First-principles data

Task: estimate the r²SCAN+rVV10 result for the molybdenum interstitial (Moᵢ) in hexagonal BN.
Answer: Bader charge of the Mo atom (defect charge +2) 1.33 e, Bader charge of the Mo atom (defect charge +1) 1.05 e, Bader charge of the Mo atom (defect charge 0) 0.66 e and Bader charge of the Mo atom (defect charge -2) 0.43 e

Q: What does r²SCAN+rVV10 give for the added Mo atom (originally bonded to 4 Mo) carrying 2 HCOO on (110) surface of molybdenum with one adatom (periodic surface cell, 1.75 nm² in area) (remark: a state may be metastable)?
A: The Bader charge of the Mo atom is 0.67 e, the total Bader charge of the ligands is -2.77 e, the outward displacement of the Mo atom is 0.03 Å, the length of the Mo atom's shortest bond to the surface is 2.35 Å and the number of the Mo atom's remaining bonds to the surface is 4.

Task: estimate the r²SCAN result for interstitial Mo in 3C-SiC (F-43m).
Answer: Bader charge of the Mo atom (defect charge +4) 0.85 e, Bader charge of the Mo atom (defect charge +3) 0.61 e, Bader charge of the Mo atom (defect charge +1) -0.01 e and Bader charge of the Mo atom (defect charge 0) -0.42 e